First-principles data

According to r2SCAN, Li3Nb7O19 (P6_3/m) has an in-plane (ab) hole effective mass of 2.0 m_0 and a mh* along c of 24 m_0.
At the r2SCAN+U level, TiVO4 (I4_1md) shows an in-plane (ab) hole effective mass of 2.5 m_0 and a mh* along c of 1.4 m_0.
According to r2SCAN, barentsite (Na7Al(CO3)2(HCO3)2F4) has a hole effective mass at 29° from [1−10] of 28 m_0 and a hole effective mass at 16° from [1−1−1] of 31 m_0.
According to r2SCAN, alpha-OsP4 (P21/c) has a hole effective mass at 19 degrees from the crystallographic c direction of 0.38 m_0, a hole eff. mass (19° from bc-plane normal) of 0.76 m_0 and a hole eff. mass (b direction) of 1.4 m_0.